Simulation summary

- Rb3ScCl6 (Fm-3m), electrons: r2SCAN with spin–orbit coupling Seebeck coefficient S at T = 300 K and doping concentration 1e+18 cm⁻³ -747 μV K⁻¹, Seebeck coefficient S at T = 300 K and doping concentration 1e+19 cm⁻³ -549 μV K⁻¹, Seebeck coefficient S at T = 300 K and doping concentration 1e+20 cm⁻³ -350 μV K⁻¹, Seebeck coefficient S at T = 300 K and doping concentration 1e+21 cm⁻³ -150 μV K⁻¹
- Al10Ba3O20Pt (No. 12), p-type transport: HSE06 with spin–orbit coupling Seebeck coefficient S at T = 300 K and doping concentration 1e+18 cm⁻³ 674 μV K⁻¹, Seebeck coefficient S at T = 300 K and doping concentration 1e+19 cm⁻³ 476 μV K⁻¹, Seebeck coefficient S at T = 300 K and doping concentration 1e+20 cm⁻³ 276 μV K⁻¹, Seebeck coefficient S at T = 300 K and doping concentration 1e+21 cm⁻³ 64 μV K⁻¹
- ZnGeAsP (Cc), electrons: HSE06 with spin–orbit coupling Seebeck coefficient S at T = 300 K and doping concentration 1e+18 cm⁻³ -433 μV K⁻¹, Seebeck coefficient S at T = 300 K and doping concentration 1e+19 cm⁻³ -254 μV K⁻¹, Seebeck coefficient S at T = 300 K and doping concentration 1e+20 cm⁻³ -129 μV K⁻¹, Seebeck coefficient S at T = 300 K and doping concentration 1e+21 cm⁻³ -50 μV K⁻¹
- Na2O7TeU (No. 40), n-type conduction: HSE06 with spin–orbit coupling (remark: The electrons are so heavy that they may hop rather than move in bands, which the calculation assumes) Seebeck coefficient S at T = 300 K and doping concentration 1e+18 cm⁻³ -747 μV K⁻¹, Seebeck coefficient S at T = 300 K and doping concentration 1e+19 cm⁻³ -548 μV K⁻¹, Seebeck coefficient S at T = 300 K and doping concentration 1e+20 cm⁻³ -349 μV K⁻¹, Seebeck coefficient S at T = 300 K and doping concentration 1e+21 cm⁻³ -146 μV K⁻¹
- Lu3AlO6 (R-3), electrons: r2SCAN with spin–orbit coupling Seebeck coefficient S at T = 300 K and doping concentration 1e+18 cm⁻³ -380 μV K⁻¹, Seebeck coefficient S at T = 300 K and doping concentration 1e+19 cm⁻³ -192 μV K⁻¹, Seebeck coefficient S at T = 300 K and doping concentration 1e+20 cm⁻³ -54 μV K⁻¹
- C3H4AgN3 (No. 33), n-type conduction: HSE06 with spin–orbit coupling Seebeck coefficient S at T = 300 K and doping concentration 1e+18 cm⁻³ -613 μV K⁻¹, Seebeck coefficient S at T = 300 K and doping concentration 1e+19 cm⁻³ -417 μV K⁻¹, Seebeck coefficient S at T = 300 K and doping concentration 1e+20 cm⁻³ -237 μV K⁻¹, Seebeck coefficient S at T = 300 K and doping concentration 1e+21 cm⁻³ -94 μV K⁻¹
- ordered ZnSiAs1.5P0.5 (No. 5), p-type transport: r2SCAN with spin–orbit coupling Seebeck coefficient S at T = 300 K and doping concentration 1e+18 cm⁻³ 399 μV K⁻¹, Seebeck coefficient S at T = 300 K and doping concentration 1e+19 cm⁻³ 226 μV K⁻¹, Seebeck coefficient S at T = 300 K and doping concentration 1e+20 cm⁻³ 117 μV K⁻¹, Seebeck coefficient S at T = 300 K and doping concentration 1e+21 cm⁻³ 47 μV K⁻¹
- ordered Hf0.5Ti0.5O2 (No. 1), n-type conduction: r2SCAN with spin–orbit coupling (remark: The electrons are so heavy that they may hop rather than move in bands, which the calculation assumes) Seebeck coefficient S at T = 300 K and doping concentration 1e+18 cm⁻³ -724 μV K⁻¹, Seebeck coefficient S at T = 300 K and doping concentration 1e+19 cm⁻³ -525 μV K⁻¹, Seebeck coefficient S at T = 300 K and doping concentration 1e+20 cm⁻³ -327 μV K⁻¹, Seebeck coefficient S at T = 300 K and doping concentration 1e+21 cm⁻³ -126 μV K⁻¹
- ordered Hf0.5Ti0.5S3 (No. 6), p-type transport: HSE06 with spin–orbit coupling Seebeck coefficient S at T = 300 K and doping concentration 1e+18 cm⁻³ 539 μV K⁻¹, Seebeck coefficient S at T = 300 K and doping concentration 1e+19 cm⁻³ 342 μV K⁻¹, Seebeck coefficient S at T = 300 K and doping concentration 1e+20 cm⁻³ 158 μV K⁻¹, Seebeck coefficient S at T = 300 K and doping concentration 1e+21 cm⁻³ 62 μV K⁻¹
- AlCuSe4Zn2 (No. 121), p-type transport: HSE06 with spin–orbit coupling Seebeck coefficient S at T = 300 K and doping concentration 1e+18 cm⁻³ 484 μV K⁻¹, Seebeck coefficient S at T = 300 K and doping concentration 1e+19 cm⁻³ 296 μV K⁻¹, Seebeck coefficient S at T = 300 K and doping concentration 1e+20 cm⁻³ 149 μV K⁻¹, Seebeck coefficient S at T = 300 K and doping concentration 1e+21 cm⁻³ 62 μV K⁻¹
- SbSeI (Pnma), holes: HSE06 with spin–orbit coupling Seebeck coefficient S at T = 300 K and doping concentration 1e+18 cm⁻³ 680 μV K⁻¹, Seebeck coefficient S at T = 300 K and doping concentration 1e+19 cm⁻³ 482 μV K⁻¹, Seebeck coefficient S at T = 300 K and doping concentration 1e+20 cm⁻³ 287 μV K⁻¹, Seebeck coefficient S at T = 300 K and doping concentration 1e+21 cm⁻³ 107 μV K⁻¹
- cubic double perovskite O6Sr2WZn, p-type transport: r2SCAN with spin–orbit coupling Seebeck coefficient S at T = 300 K and doping concentration 1e+18 cm⁻³ 664 μV K⁻¹, Seebeck coefficient S at T = 300 K and doping concentration 1e+19 cm⁻³ 468 μV K⁻¹, Seebeck coefficient S at T = 300 K and doping concentration 1e+20 cm⁻³ 284 μV K⁻¹, Seebeck coefficient S at T = 300 K and doping concentration 1e+21 cm⁻³ 130 μV K⁻¹
- Ag3S2Se2V (No. 35), p-type transport: HSE06 with spin–orbit coupling Seebeck coefficient S at T = 300 K and doping concentration 1e+18 cm⁻³ 474 μV K⁻¹, Seebeck coefficient S at T = 300 K and doping concentration 1e+19 cm⁻³ 284 μV K⁻¹, Seebeck coefficient S at T = 300 K and doping concentration 1e+20 cm⁻³ 152 μV K⁻¹, Seebeck coefficient S at T = 300 K and doping concentration 1e+21 cm⁻³ 65 μV K⁻¹
- AgInMg2Se4 (No. 8), p-type transport: r2SCAN with spin–orbit coupling (remark: The undoped crystal's own electrons and holes change the coefficient by 10 μV/K or more up to 10¹⁸ per cm³ at 600 K and up to 10¹⁹ at 900 K, and the second set's often at heavier doping and lower temperature too. Those values, of which some even have their sign reversed, hang on the gap, and on giving electrons and holes the same relaxation time. r2SCAN usually makes a gap too narrow. HSE06 gives these bands a gap of 1.15 eV) Seebeck coefficient S at T = 300 K and doping concentration 1e+18 cm⁻³ 586 μV K⁻¹, Seebeck coefficient S at T = 300 K and doping concentration 1e+19 cm⁻³ 388 μV K⁻¹, Seebeck coefficient S at T = 300 K and doping concentration 1e+20 cm⁻³ 192 μV K⁻¹, Seebeck coefficient S at T = 300 K and doping concentration 1e+21 cm⁻³ 41 μV K⁻¹
- Li2Si (No. 166), p-type transport: r2SCAN with spin–orbit coupling (remark: The undoped crystal's own electrons and holes change the coefficient by 10 μV/K or more up to 10²¹ per cm³ at 300 K, up to 10²¹ at 600 K and up to 10²¹ at 900 K, and the second set's often at heavier doping and lower temperature too. Those values, of which some even have their sign reversed, hang on the overlap, and on giving electrons and holes the same relaxation time. r2SCAN can close a real gap. HSE06 gives these bands no gap) Seebeck coefficient S at T = 300 K and doping concentration 1e+18 cm⁻³ -3 μV K⁻¹, Seebeck coefficient S at T = 300 K and doping concentration 1e+19 cm⁻³ -3 μV K⁻¹, Seebeck coefficient S at T = 300 K and doping concentration 1e+20 cm⁻³ -3 μV K⁻¹, Seebeck coefficient S at T = 300 K and doping concentration 1e+21 cm⁻³ -3 μV K⁻¹
- Mg2O6SnZr (No. 146), n-type conduction: HSE06 with spin–orbit coupling Seebeck coefficient S at T = 300 K and doping concentration 1e+18 cm⁻³ -400 μV K⁻¹, Seebeck coefficient S at T = 300 K and doping concentration 1e+19 cm⁻³ -211 μV K⁻¹, Seebeck coefficient S at T = 300 K and doping concentration 1e+20 cm⁻³ -87 μV K⁻¹, Seebeck coefficient S at T = 300 K and doping concentration 1e+21 cm⁻³ -62 μV K⁻¹
- ordered In2.5Ga0.5F4 (No. 82), p-type transport: r2SCAN with spin–orbit coupling Seebeck coefficient S at T = 300 K and doping concentration 1e+18 cm⁻³ 756 μV K⁻¹, Seebeck coefficient S at T = 300 K and doping concentration 1e+19 cm⁻³ 558 μV K⁻¹, Seebeck coefficient S at T = 300 K and doping concentration 1e+20 cm⁻³ 360 μV K⁻¹, Seebeck coefficient S at T = 300 K and doping concentration 1e+21 cm⁻³ 168 μV K⁻¹
- In4S8Sn (No. 160), p-type transport: r2SCAN with spin–orbit coupling (remark: The undoped crystal's own electrons and holes change the coefficient by 10 μV/K or more up to 10¹⁸ per cm³ at 600 K and up to 10¹⁹ at 900 K, and the second set's often at heavier doping and lower temperature too. Those values, of which some even have their sign reversed, hang on the gap, and on giving electrons and holes the same relaxation time. r2SCAN usually makes a gap too narrow. HSE06 gives these bands a gap of 1.26 eV) Seebeck coefficient S at T = 300 K and doping concentration 1e+18 cm⁻³ 738 μV K⁻¹, Seebeck coefficient S at T = 300 K and doping concentration 1e+19 cm⁻³ 539 μV K⁻¹, Seebeck coefficient S at T = 300 K and doping concentration 1e+20 cm⁻³ 340 μV K⁻¹, Seebeck coefficient S at T = 300 K and doping concentration 1e+21 cm⁻³ 140 μV K⁻¹
- YbZn2Sb2 (P-3m1), holes: r2SCAN with spin–orbit coupling (remark: The undoped crystal's own electrons and holes change the coefficient by 10 μV/K or more up to 10²¹ per cm³ at 300 K, up to 10²¹ at 600 K and up to 10²¹ at 900 K, and the second set's often at heavier doping and lower temperature too. Those values, of which some even have their sign reversed, hang on the overlap, and on giving electrons and holes the same relaxation time. r2SCAN can close a real gap) Seebeck coefficient S at T = 300 K and doping concentration 1e+18 cm⁻³ -46 μV K⁻¹, Seebeck coefficient S at T = 300 K and doping concentration 1e+19 cm⁻³ -46 μV K⁻¹, Seebeck coefficient S at T = 300 K and doping concentration 1e+20 cm⁻³ -47 μV K⁻¹, Seebeck coefficient S at T = 300 K and doping concentration 1e+21 cm⁻³ -56 μV K⁻¹
- H5K3Zn (No. 140), p-type transport: r2SCAN with spin–orbit coupling Seebeck coefficient S at T = 300 K and doping concentration 1e+18 cm⁻³ 599 μV K⁻¹, Seebeck coefficient S at T = 300 K and doping concentration 1e+19 cm⁻³ 402 μV K⁻¹, Seebeck coefficient S at T = 300 K and doping concentration 1e+20 cm⁻³ 216 μV K⁻¹, Seebeck coefficient S at T = 300 K and doping concentration 1e+21 cm⁻³ 89 μV K⁻¹
- B3Ca4KO9 (No. 40), n-type conduction: HSE06 with spin–orbit coupling Seebeck coefficient S at T = 300 K and doping concentration 1e+18 cm⁻³ -411 μV K⁻¹, Seebeck coefficient S at T = 300 K and doping concentration 1e+19 cm⁻³ -220 μV K⁻¹, Seebeck coefficient S at T = 300 K and doping concentration 1e+20 cm⁻³ -70 μV K⁻¹
- Cd(CH4N2S)2(SCN)2·2H2O (No. 2), p-type transport: r2SCAN with spin–orbit coupling (remark: The holes are so heavy that they may hop rather than move in bands, which the calculation assumes) Seebeck coefficient S at T = 300 K and doping concentration 1e+18 cm⁻³ 695 μV K⁻¹, Seebeck coefficient S at T = 300 K and doping concentration 1e+19 cm⁻³ 496 μV K⁻¹, Seebeck coefficient S at T = 300 K and doping concentration 1e+20 cm⁻³ 298 μV K⁻¹, Seebeck coefficient S at T = 300 K and doping concentration 1e+21 cm⁻³ 103 μV K⁻¹
- Ba3InS6Y (No. 167), p-type transport: HSE06 with spin–orbit coupling Seebeck coefficient S at T = 300 K and doping concentration 1e+18 cm⁻³ 672 μV K⁻¹, Seebeck coefficient S at T = 300 K and doping concentration 1e+19 cm⁻³ 474 μV K⁻¹, Seebeck coefficient S at T = 300 K and doping concentration 1e+20 cm⁻³ 279 μV K⁻¹, Seebeck coefficient S at T = 300 K and doping concentration 1e+21 cm⁻³ 102 μV K⁻¹
- ordered Mg0.25Zn0.75Se (No. 121), n-type conduction: r2SCAN with spin–orbit coupling Seebeck coefficient S at T = 300 K and doping concentration 1e+18 cm⁻³ -255 μV K⁻¹, Seebeck coefficient S at T = 300 K and doping concentration 1e+19 cm⁻³ -94 μV K⁻¹, Seebeck coefficient S at T = 300 K and doping concentration 1e+20 cm⁻³ -25 μV K⁻¹